DFT results

With HSE06 ΔSCF on r²SCAN+rVV10 geometries, we obtain for a Zr atom (in C12H33N4Zr; bonded to 4 N, and to O of the surface) of reacted Zr(NEtMe)4 (turned into C12H33N4Zr (with H from the slab, on O)) on (0001) face of beta-Si3N4 bearing 6.0 OH and 6.0 NH species per square nanometre (coverage 0.67 per nm²) (remark: not checked against measurements; the surface is metastable, as it has a lower form; other products may be lower; less sure for a transition metal in a compound) a core-level Zr 3d5/2 binding-energy shift (relative to Zr bonded to 4 N in gaseous Zr(NEtMe)4) of 0.54 eV.

With RPBE ΔSCF on r²SCAN+rVV10 geometries, we obtain for a Zr atom (bonded to 3 N and 5 C, and to Si of the surface) of intact adsorbed ZrCp(NMe2)3 on clean C54 TiSi2(001) surface (coverage 0.64 per nm²) (remark: not checked against measurements; the thin slab distorts; the surface is metastable, as it has a lower form; at best metastable, as a reacted form is lower; less sure for a transition metal in a compound) a core-level Zr 3d5/2 binding-energy shift (relative to Zr bonded to 3 N and 5 C in gaseous ZrCp(NMe2)3, after adding the adsorbate-free surface's work function) of -0.70 eV.

Calculations on a surface Zr atom (bonded to 6 O, and to Cl of the adsorbate; 1.6 Å below the adsorbate-free surface's top heavy atom) beside the adsorbed product of the step O-H* + SiH2Cl2 → O-SiH2Cl* + HCl on hydroxylated monoclinic ZrO2(-111), with 4.5 bridging OH per nm² (coverage 0.75 per nm²) with PBEsol ΔSCF on r²SCAN+rVV10 geometries (remark: its lab check passed, but had no case like this; the product may have lower forms; less sure for a transition metal in a compound) yield a zirconium 3d5/2 core-electron binding energy shift (ΔCEBE) from the same level in the substrate of 0.01 eV.